DFT results

N4 Ta1 Ti4 in I4/m, #87 by DFT-PBEsol -> formation energy per atom -1.71 eV/atom
MgRh3B in C2, Cd substituting for Mg, 1 in 6 by DFT-r2SCAN -> a 5.611 Å, unit-cell parameter b 8.215 Å, c lattice constant 2.883 Å, mean nearest-neighbor distance d_NN of the dopant site 2.441 Å, relative change in volume per atom 0.561 %